| formula | system | functional | remark | D(0 K) [eV] |
|---|---|---|---|---|
| gas-phase dissociation SbCl2(OMe)⁻ → SbCl2⁻ + OCH3 | - | ωB97M-V//ωB97X-D3(BJ) | not checked against measurements; a ground state's spin is unsure | 2.64 |
| the gas-phase dissociation SO(OH)⁻ → SO + OH⁻ | - | ωB97M-V//ωB97X-D3(BJ) | not checked against measurements | 2.23 |
| the gas-phase dissociation InMe2(OSiH3)⁻ → InMe2⁻ + SiH3O | - | ωB97M-V//ωB97X-D3(BJ) | not checked against measurements | 3.81 |
| gas-phase dissociation BCl(NMe2)2⁺ → B(NMe2)2⁺ + Cl | - | ωB97M-V//ωB97X-D3(BJ) | not checked against measurements | 2.16 |
| the gas-phase dissociation C2F5I⁻ → CF2I⁻ + CF3 | parent molecule: pentafluoroiodoethane | ωB97M-V//ωB97X-D3(BJ) | not checked against measurements | 2.76 |
| the gas-phase dissociation CF3OCHF2⁺ → CF3OCHF⁺ + F | parent molecule: difluoromethyl trifluoromethyl ether | ωB97M-V//ωB97X-D3(BJ) | not checked against measurements; the ion is at best metastable | 0.51 |
| gas-phase reaction GeF2Cl⁻ → GeF2 + Cl⁻ | - | ωB97M-V//ωB97X-D3(BJ) | not checked against measurements | 1.82 |
| gas-phase elimination of the SiCl3⁻ anion from (SiCl3)2O⁻ to leave SiCl3O | parent molecule: hexachlorodisiloxane | ωB97M-V//ωB97X-D3(BJ) | not checked against measurements | 3.65 |
| ReO2(NH2)⁺ → ReO2⁺ + NH2 (gas phase) | - | ωB97M-V//ωB97X-D3(BJ) | not checked against measurements; a ground state's spin is unsure | 4.98 |
| the gas-phase dissociation GeH2(GeH3)⁻ → GeH2 + GeH3⁻ | - | ωB97M-V//ωB97X-D3(BJ) | not checked against measurements | 2.26 |
| gas-phase dissociation TiCp(NMe2)3⁺ → Ti(NMe2)3⁺ + Cp | - | ωB97M-V//ωB97X-D3(BJ) | not checked against measurements | 2.47 |
| OsO2⁻ formation by gas-phase elimination of atomic Cl from OsO2Cl⁻ | - | ωB97M-V//ωB97X-D3(BJ) | not checked against measurements | 3.99 |
| gas-phase Br-loss channel HOBr⁻ → OH⁻ + Br (parent anion made up of loosely bound fragments) | - | ωB97M-V//ωB97X-D3(BJ) | not checked against measurements | 2.18 |
| SnCl3(OCH2CF3)⁺ → SnCl3⁺ + OCH2CF3 (gas phase) | - | ωB97M-V//ωB97X-D3(BJ) | not checked against measurements | 1.35 |
| gas-phase dissociation GaMe3(NH3)⁺ → GaMe3⁺ + NH3 | - | ωB97M-V//ωB97X-D3(BJ) | not checked against measurements | 1.42 |
| gas-phase dissociation BMe2F⁺ → BMeF⁺ + CH3 | - | ωB97M-V//ωB97X-D3(BJ) | not checked against measurements | 1.00 |
| gas-phase cleavage of the parent ion PF2Cl⁺ into the fragment ion PF2⁺ and atomic Cl | - | ωB97M-V//ωB97X-D3(BJ) | not checked against measurements | 1.78 |
| C2F4⁻ formation by gas-phase elimination of atomic F from C2F5⁻ | parent molecule: pentafluoroethyl radical | ωB97M-V//ωB97X-D3(BJ) | not checked against measurements | 5.08 |
| gas-phase elimination of the OH⁻ anion from InH2(OH)⁻ to leave InH2 | - | ωB97M-V//ωB97X-D3(BJ) | not checked against measurements | 2.78 |
| the gas-phase dissociation TaOCl3⁺ → TaCl3⁺ + O | - | ωB97M-V//ωB97X-D3(BJ) | not checked against measurements | 4.24 |
| the gas-phase dissociation GaCl(NEt2)⁻ → Ga(NEt2) + Cl⁻ | - | ωB97M-V//ωB97X-D3(BJ) | not checked against measurements | 1.25 |
| the gas-phase dissociation GaMe2(nBu)⁻ → GaMe2⁻ + nBu | - | ωB97M-V//ωB97X-D3(BJ) | not checked against measurements; the ion is at best metastable | 1.96 |
| gas-phase reaction TaHF2⁻ → TaHF + F⁻ | - | ωB97M-V//ωB97X-D3(BJ) | not checked against measurements; a ground state's spin is unsure | 4.44 |
| the gas-phase dissociation IrClBr3⁺ → IrClBr2⁺ + Br | - | ωB97M-V//ωB97X-D3(BJ) | not checked against measurements; a ground state's spin is unsure | 2.03 |
| Mo(CO)2(PF3)⁺ → Mo(CO)2⁺ + PF3 (gas phase) | - | ωB97M-V//ωB97X-D3(BJ) | not checked against measurements; far from the other functionals | 1.15 |
| gas-phase dissociation TiCl4(NCMe)⁻ (in loosely held pieces) → TiCl3(NCMe)⁻ + Cl | NCMe: acetonitrile | ωB97M-V//ωB97X-D3(BJ) | not checked against measurements | 4.51 |
| gas-phase dissociation AlMe(nPr)⁺ → Al(nPr)⁺ + CH3 | - | ωB97M-V//ωB97X-D3(BJ) | not checked against measurements | 3.38 |
| gas-phase dissociation SiMe2(OEt)⁻ → SiMe(OEt)⁻ + CH3 | - | ωB97M-V//ωB97X-D3(BJ) | not checked against measurements | 3.13 |
| the gas-phase dissociation ZrCl(OMe)⁺ → ZrCl + OCH3⁺ (rearranged) | - | ωB97M-V//ωB97X-D3(BJ) | not checked against measurements; a ground state's spin is unsure | 5.95 |
| gas-phase dissociation c-Si5H10⁻ → H9Si5 (SMILES [SiH]1[SiH2][SiH2][SiH2][SiH2]1) + H⁻ | parent molecule: cyclopentasilane | ωB97M-V//ωB97X-D3(BJ) | not checked against measurements | 3.16 |
| the gas-phase dissociation Ti(OH)⁻ → Ti⁻ + OH | - | ωB97M-V//ωB97X-D3(BJ) | not checked against measurements | 5.11 |
| the gas-phase dissociation RhCp(CO)(OH2)⁺ → RhCp(CO) + H2O⁺ | - | ωB97M-V//ωB97X-D3(BJ) | not checked against measurements; a ground state's spin is unsure | 7.00 |